An O atom (bonded to 1 In and 3 Zn; 2.46 Å from the defect) at an O vacancy (charge +2; the missing O was bonded to 4 Zn; nearest metals Zn at 2.0 Å, Zn at 2.4 Å, Zn at 2.8 Å, Zn at 2.8 Å and Zn at 3.1 Å) in amorphous InZnO_x (In/Zn = 1/2) was studied in r2SCAN meta-GGA (remark: such values missed their lab check; a learned potential made the glass; includes a lasting rearrangement of the glass; the sign means little, as η is near 1), where its C_Q (e²qQ/h) of ¹⁷O equals 4.43 MHz and its asymmetry ηQ of the quadrupole coupling tensor equals 0.90.
inward migration of F at the TaSi2(10-12) surface with Si termination (the most weakly bound atom of an adsorbed layer of 9.8 F atoms/nm² (10 per cell), with the others left on the surface, from its most stable site on the surface to that up to 2.15 Å deep) was studied in RPBE + harmonic transition-state theory on rescaled rev-vdW-DF2 geometries and vibrations (remark: not checked against measurements; the layer reconstructs the surface, and other reconstructions may be lower; metastable, as a structure with a displaced host atom lies lower; a lower minimum on the outer side makes the barrier from there higher; the saddle leads to a state with another adatom moved), where its rate constant at 200 °C expressed as log₁₀(k/s⁻¹) equals -21.5, its rate constant at 300 °C expressed as log₁₀(k/s⁻¹) equals -15.6 and its rate constant at 400 °C expressed as log₁₀(k/s⁻¹) equals -11.3.
V_Ru-N_i in Ru (ruthenium metal) (P63/mmc) was studied in LAK + defect scattering theory, where its Tr(Δρ0)/(3c) (c → 0) equals 9.90 μΩ cm per at.%.
Within r2SCAN meta-GGA, H_i-v_Ga in GaAs (gallium(III) arsenide) (net spin 1 μB at charge -1 and 0 μB at charge -2) (remark: such energies were too low in their lab check) is found to have an Eem for electron capture at q = -1 (vertical, if radiative) of 0.52 eV, a vertical photoionization energy for electron emission from charge state -2 of 0.69 eV, a vertical emission energy for radiative capture of a hole by the defect in charge state -2 of 0.26 eV and a vertical excitation energy from the VBM to the defect level, initial charge state -1 of 0.44 eV.
Within HSE06 on r2SCAN geometries, a Ga atom (neighbours O at 1.85, 1.91, 1.99 and 2.07 Å; nearest metal Ga at 2.63 Å; 1.87 Å from the defect) with the most spin in its sphere at an O vacancy holding one H (charge 0; as H on metal; the missing O was bonded to 3 Ga; nearest metals Ga at 1.6 Å, Ga at 1.9 Å, Ga at 2.3 Å, In at 3.3 Å and In at 3.7 Å) in amorphous InGaO_x (In/Ga = 1/2) (remark: a learned potential made the glass; it may ionize in a larger cell; this form is never the stable one in HSE06) is found to have a s-projected atomic spin population (PAW sphere) of 0.096 electrons, a p-projected spin density integrated over the atomic PAW sphere of 0.082 electrons and a spin-up minus spin-down d occupation in the atom's PAW sphere of 0.014 electrons.
Within rev-vdW-DF2 with spin-orbit coupling, a bilayer of MoSiGeN4 (N-Si-N-Mo-N-Ge-N from the bottom) on MoSi2N4 in AbBcBbA BcCaCcB stacking (sites lettered from the bottom, anions in capitals, strained to a common lattice) (remark: not checked against measurements) is found to have an absolute Γ-point VBM position (referenced to the vacuum above) of -5.911 eV, a layer 1 contribution to the VBM (layers counted from the bottom) of 93 %, a layer 2 contribution to the VBM (layers counted from the bottom) of 7 %, a CBM at K vs. vacuum (top surface) of -4.519 eV, a layer-resolved CBM weight (layer 1, numbered bottom to top) of 0.00 % and a layer-resolved CBM weight (layer 2, numbered bottom to top) of 100 %.
SrZrO3 (perovskite, 8 f.u.) with Gd-for-Sr substitution (×2) and Sr vacancy (×1) (lowest arrangement found, stress-free, space group Pm) was studied in HSE06 on r2SCAN+rVV10 geometries (remark: not checked against measurements; 4f levels left out), where its theoretical energy gap equals 5.5 eV.
Within rev-vdW-DF2//r2SCAN+rVV10, SiHMe3 adsorbed on bare GaN(10-10) (coverage 1.01 per nm², intact) (remark: not checked against measurements; at best metastable, as a reacted form is lower in r2SCAN+rVV10) is found to have an E_ads (negative for stable adsorption) of -0.79 eV.
Within RPBE//rev-vdW-DF2, SiH3SiH2 on CoSi2(111), Si termination, precovered with 2.7 (Cp) per nm² (1.49 nm² cell) (remark: the same calculation in rev-vdW-DF2 missed its lab check on clean surfaces; the layer rearranges into a higher form than its reference, and a lower one may exist; the search may have missed a lower arrangement of the layer) is found to have a formation energy referenced to gas-phase SiH4 and H2 of 0.20 eV.
Within optB86b-vdW on r2SCAN geometries, vacancy-assisted rhodium migration in TaN (tantalum mononitride) (P-62m) (on Ta's site, paired with a vacancy of Ta) (remark: not checked against measurements; activation energies built on it missed their lab check) is found to have a migration barrier Em (∥ [001]) of 3.48 eV, an upper bound on the migration barrier within the (001) plane of 4.32 eV, an upper bound on the 3D migration barrier of 4.46 eV and a maximum saddle-point energy of the dopant-moving jumps, with the lowest dopant–vacancy pair as zero of 0.92 eV.
The reaction Ti-O + HCl → Ti-Cl + H-O of one molecule with one Ti-O bond in amorphous-phase TiO2 (at one 1.92 Å bond picked as typical, with the attacked Ti bonded to 6 O, and the leaving O to 3 Ti at angles of 102° and 160° to the bond) was studied in rev-vdW-DF2 on r2SCAN+rVV10 geometries (remark: the same calculation in r2SCAN+rVV10 missed its lab check on reaction energies; a learned potential made the glass; other bonds change too; the search is unsure in glasses with a metal; the molecule splits at another bond first; the attacked bond doesn't fully break), where its E(product) − E(empty glass) − E(free molecule) equals 1.19 eV.
Within rev-vdW-DF2, substitutional Cl on an Ni site at the coincidence interface between Pnma NiSi(010) and bilayer graphene (one solute atom per 1.13 nm², matched at 4:21 surface cells, rotated by 12.6°, graphene strained by 2.4% and 1%) (remark: not checked against measurements; an idealized interface, with no sites tried inside the graphene; the solute relaxes over 1 Å off that site) is found to have a lowest segregation energy, referenced to a substitutional site in bulk NiSi (negative values favour segregation) of -5.19 eV.
Na_i-N_O in quartz (silicon dioxide) (P3221) (charge +1, spin 1/2, about C1 symmetry, nucleus: Na with 5 O at 2.16 to 2.53 Å and 1 N at 2.43 Å, part of the defect, 2.43 Å from the atom with the most spin) was studied in DD-PBE0 on HSE06 geometries, where its CQ(²³Na) equals -4.92 MHz and its net unpaired spin inside the atomic Voronoi polyhedron equals -0.001 electrons.
Within rev-vdW-DF2, the loss of one O atom from adsorbed CCO to the Mo(321) surface, leaving C2* and O*, at an oxygen precoverage of 18.9 atoms per nm² (1.11 nm² cell) (remark: not checked against measurements; the surface itself rearranges; the layer rearranges into a lower form than its reference; an adsorbed state may be short-lived; the layer rearranges into a higher form than its reference, and a lower one may exist; the layer has a lower arrangement that the search missed; may include a further rebuilding of the surface) is found to have a reaction energy with each species adsorbed separately of 0.89 eV.
Within HSE06 hybrid DFT, a Mn_Hf center in ordered Hf0.5Zr0.5O2 (Pc) (polar orthorhombic phase, Hf and Zr in alternate (001) planes, charge -1, spin 2, about C1 symmetry, nucleus: O with 1 Hf at 2.04 Å and 2 Zr at 2.04 to 2.14 Å, 2.71 Å from the atom with the most spin) is found to have a p-projected spin magnetization within the atom's PAW sphere of 0.008 electrons.
the first transition state in the aqueous cleavage of the Ge-Ge bond of GeH(OH)2-GeH3 (a cluster model of germanium) by OH⁻ with N(CH3)4⁺ (3 further explicit waters, etchant at 1 mol/L, its parts already together, associative path; at this point: Ge-O forms and 2 H transfers) was studied in B3LYP-D4/C-PCM, where its interatomic distance r(Ge-Ge) for the bond to the departing group equals 2.430 angstrom, its absolute value of the imaginary frequency equals 775 1/cm, its Ge···O distance for the bond being formed equals 2.433 angstrom and its entering group–reaction centre–leaving group angle equals 82 deg.